tetragonal Y₂MgSb₄ (P4̄m2) was studied in r2SCAN+rVV10, where its average Bader volume of Y equals 17.1 Å3, its average Bader volume of Mg equals 8.0 Å3 and its average Bader volume of Sb equals 38.4 Å3.